DFT results

Cu_Ni in HfNiP in P6̄m2 (1/12 substitution) was studied in r2SCAN, where its lattice constant a equals 3.726 Å, its lattice constant c equals 3.587 Å, its mean distance from the doped site to its 3 nearest neighbours equals 2.186 Å and its change in volume per atom equals 0.216 %.
In6AlGaAs2Sb6 in Cm was studied in PBEsol, where its energy of mixing from In3GaAsSb3 and In3AlAsSb3 in the R3m structure equals 0.504 meV/atom.
Within SCAN+rVV10, a nanosheet of Mo₂SSeTe₂ in Cm (2 monolayers) (remark: doubtful) is found to have an electron affinity of 4.11 eV.
Ca₆Ge₂O in P2₁/c was studied in vdW-DF3-opt2, where its computed widest gap near the Fermi level equals 0.346 eV and its computed gap between filled and empty levels equals 0.346 eV.
Within HISS, a NaRuBi₂O₆(001) slab in P2₁/c (16.0 Å thin film) (remark: not the ground state) is found to have a computed band gap of 2.12 eV.
Within r2SCAN, neutral V_Au (site 1 of 3) in NiAu₅Cu₆ in Cmmm (supercell size: 36 atoms) is found to have a mean outward shift of the defect site's first shell of neighbours of -0.073 Å and a largest shift of a host atom of 0.103 Å.
Neutral Ge_Al (next to 1 Al and 2 Ge) in Sr₃Al₂SnGe in Imm2 (supercell size: 35 atoms) was studied in r2SCAN, where its density of states within about 0.4 eV of the Fermi level equals 0.305 states/eV per atom.
an AuGaTe₃(110) slab in P1̄ (13.3 Å thin film) was studied in PBEsol, where its computed band gap equals 0.00 eV.
a BaSbO₂Cl(100) slab in Cmcm (5.8 Å thin film) was studied in HSE06, where its mean distance to the nearest neighbour equals 2.354 Å, its distance between the film's outermost nuclei equals 9.921 Å and its shortest distance between two atoms equals 1.961 Å.
Within HSEsol, Ti3V2Al in Cmmm is found to have a volume of 14.9 Å³/atom.
Neutral V_O (site 4 of 6) in Sc₃ZrO₆ in P2₁/m (supercell size: 40 atoms) was studied in PBEsol, where its density of states within about 0.4 eV of the Fermi level equals 0.128 states/eV per atom.
a BaSrMgAs₂(100) slab in Cmc2₁ (6.8 Å thin film) was studied in r2SCAN, where its surface energy equals 0.93 J/m2.
Within HSE06, Ba2SrReO6 in C2/m is found to have a density of states within about 0.2 eV of the Fermi level of 0.443 states/eV per atom.
Within HSE06, an AgAl₃(001) slab in P4/nmm (15.8 Å thin film) is found to have a density of states within about 0.2 eV of the Fermi level of 0.326 states/eV per atom.
Co₂Ru₄Ge₂Si in Amm2 was studied in r2SCAN, where its density of states within about 0.4 eV of the Fermi level equals 0.742 states/eV per atom, its spin polarisation near the Fermi level equals -29.86 % and its largest spin moment on one atom equals 1.991 μB.
Rh4Cu5 in I4/mmm was studied in LDA, where its volume equals 12.2 Å³/atom.
Neutral Hᵢ in Y₃Ni₂Zn in P4/mmm (supercell size: 24 atoms) was studied in r2SCAN, where its largest shift of a host atom equals 0.190 Å.
Within PBEsol, the (110) surface of Mg2Zn3Ga4 in Fmmm (4.4 Å film) (remark: doubtful: the cells may differ in a second way, such as a distortion that only some of them made, so their differences needn't come from the stated change) is found to have a surface energy of 0.80 J/m2.
Within LDA, As_Sn in UAu₂Sn in R3̄m (1/8 substitution) is found to have a density of states within about 0.4 eV of the Fermi level of 1.893 states/eV per atom, a net spin moment of the cell of 0.000 μB and a largest spin moment on one atom of 1.929 μB.
Within HSE12s, a Pt₂Pd₅(001) slab in C2/m (18.2 Å thin film) (remark: doubtful: it includes the strain energy of another functional's geometry) is found to have a surface energy of 1.52 J/m2.
Si_Al in Ca₂AlO₄ in I4/mmm (1/5 substitution) was studied in r2SCAN, where its lattice constant a equals 3.654 Å, its lattice constant c equals 11.81 Å, its mean distance from the doped site to its 6 nearest neighbours equals 1.779 Å and its change in volume per atom equals -1.510 %.
Within HSE06, a (100) surface slab of Ni₂AuGa (thickness: approx. 9 Å, indexing: ordered cell, substitution: Co for outermost Ni) (remark: doubtful) is found to have a work function of 4.00 eV.
Within r2SCAN, Si_Sb in Sc₂Ti₂BiSb in I4mm (1/5 substitution) is found to have a density of states within about 0.4 eV of the Fermi level of 1.061 states/eV per atom.
Within rVV10, Sc substituting for Zr (site 1 of 2) in HfZr2TiSe8 in P3m1 (1 in 8) is found to have a density of states within about 0.4 eV of the Fermi level of 0.232 states/eV per atom.